DFT results

Ca3SnSe4 in P4/mmm, no. 123, (110) surface, 11.8 Å slab / DFT-PBEsol / surface formation energy: 0.38 J/m2